PdNa2H6 [Fm-3m], +2% [001] uniaxial strain; r²SCAN; average volume per atom 10.8 A^3/atom
Bi4MgO8 [P-1], (001)-plane biaxial strain: +2%, cell clamped out of plane; GGA-PBEsol; lowest zone-centre optic mode frequency (negative when imaginary) 47.03 cm-1
Ca2SrBaS8 [P2]; optB88-vdW; hole effective mass (harmonic mean over directions) 0.667 m0
AgLi2AsS4 [I-42m], ε_biax = +1.5% in the (100) plane; r²SCAN; c 10.58 Å; D_calc 3.199 g/cm3; average nearest-neighbor distance ⟨dNN⟩ 2.294 Å; smallest first-neighbour distance of arsenic 2.187 Å; first-shell As bond distance (max.) 2.187 Å; strain along the (100) plane normal -1.820 %
KNaTl2Br4 [P2/m]; r²SCAN; unit-cell edge length a 7.898 Å; lattice constant b 4.553 Å; c 8.074 Å; D_calc 4.779 g/cm3; average nearest-neighbor distance ⟨dNN⟩ 3.175 Å; conventional unit cell angle β 108.9 deg
TlLiRbSb [R3m]; AM05; elastic Debye temperature θD 133.3 K
NaIrSSe [R3m]; PBEsol on HSE06 bands with spin–orbit coupling; orientation-averaged electron mobility at 300 K 192.0 cm² V⁻¹ s⁻¹; μn (⊥ c, T = 300 K) 225.8 cm² V⁻¹ s⁻¹; electron mobility along the c axis at 300 K 124.3 cm² V⁻¹ s⁻¹; μp at 300 K (isotropic average) 21.62 cm² V⁻¹ s⁻¹; hole mobility in the ab plane at 300 K 26.61 cm² V⁻¹ s⁻¹; μh,c (300 K) 11.65 cm² V⁻¹ s⁻¹
Ta4W [R-3m], -4.5% uniaxial strain along [11-20]; GGA-PBEsol; lowest zone-centre optic mode frequency (negative when imaginary) 128.1 cm-1
Bi2Li2O2SSe [P4mm]; rVV10; average volume per atom 17.7 A^3/atom
CdMg3Te4 [P-43m]; GGA-PBEsol (remark: without LO-TO splitting); maximum zone-center phonon frequency (no LO-TO splitting) 267 cm-1
BiInO4 [P2/c], ε_biax = -1.5% in the (001) plane; GGA-PBEsol (remark: without LO-TO splitting); maximum zone-center phonon frequency (no LO-TO splitting) 654 cm-1
Bi2Ga2CaO7 [R32]; PBEsol+D3(BJ) (remark: doubtful: it includes the strain energy of another functional's geometry); enthalpy of formation -1.82 eV per atom
Ba4Sb3AsO14 [C2/m]; GGA-PBEsol; average high-frequency dielectric constant 4.603; static refractive index n(0) averaged over directions 2.146
Ga4InP4Sb [R3m], under +2.25% shear between [11-20] and [1-100]; DFT-LDA; calculated energy gap 0.00 eV
RhCuTe4 [P2/m]; SevenNet-l3i5 (machine-learned potential); G_VRH 17.46 GPa; E_Hill 44.87 GPa; Poisson's ratio (Voigt–Reuss–Hill average) 0.285; speed of sound (longitudinal, polycrystalline) 2.794 km/s; transverse acoustic velocity vT in polycrystalline form 1.533 km/s; elastic Debye temperature θD 173.5 K
GaAl3C2O2 [Fmm2], +0.8% [010] uniaxial strain; DFT-LDA; calculated Eg (direct) 1.317 eV
InS [Pnnm], ε_biax = -1.6% in the (001) plane; GGA-PBEsol (remark: doubtful: it relaxed to a cell whose proportions differ from the given one's by over 8%); E_strain 3.957 meV per atom; avg. in-plane stress (+ = tension) -1.646 GPa
AlCoF5 [Immm]; GGA-PBEsol; average volume per atom 11.5 A^3/atom
Al2InSbAs2 [P3m1]; GGA-PBEsol; bulk modulus B 59 GPa
CuPdBaSi [R3m]; PET-MAD-S 1.6 (machine-learned potential); enthalpy of formation -0.52 eV per atom
Ag2CuAl [P2/m]; BEEF-vdW; average volume per atom 16.2 A^3/atom
BaAuZn2Ga [I4mm]; MACE-MPA-0 (machine-learned potential) (remark: without LO-TO splitting); maximum zone-center phonon frequency (no LO-TO splitting) 142 cm-1
GeSi4C4Sn [I-4]; r²SCAN; effective mass of electrons 0.29 m0
InAuGeO4 [I-4]; GGA-PBEsol; enthalpy of formation -1.02 eV per atom
Ru4FeMnV2 [I4/mmm]; GGA-PBEsol; C13 229.9 GPa; C33 333.2 GPa; C44 153.4 GPa; max. atomic spin moment ms 3.008 μB; Poisson's ratio (Voigt–Reuss–Hill average) 0.321; speed of sound (longitudinal, polycrystalline) 6.306 km/s
TiMgF6 [C2/m]; DD-RSH-CAM; calculated Eg (direct) 11.77 eV
La2O [P4/mmm]; DFT-LDA; density of states within about 0.2 eV of the Fermi energy 0.849 states/eV per atom; average Fermi velocity 4.625 10⁵ m/s
Pd3MoTi4 [P4/mmm]; GGA-PBEsol; C33 235.2 GPa; C44 24.13 GPa; Poisson's ratio (Voigt–Reuss–Hill average) 0.415; speed of sound (longitudinal, polycrystalline) 5.137 km/s; transverse acoustic velocity vT in polycrystalline form 1.962 km/s; elastic Debye temperature θD 267.0 K
SrCaAg2Au2Si4 [C222], on the lattice of SrCaAg2Cu2Si4; GGA-PBEsol (remark: without LO-TO splitting); maximum zone-center phonon frequency (no LO-TO splitting) 487 cm-1
MgGeSb2 [I-42d], under 1.5 GPa pressure; MS-B86bl; average volume per atom 31.1 A^3/atom
Hg2Mg2SSe3 [P3m1]; PET-OMAD-S (machine-learned potential); average volume per atom 26.5 A^3/atom
B4N2PAs [P3m1], under 3 GPa pressure; HISS (remark: doubtful); calculated Eg (direct) 1.273 eV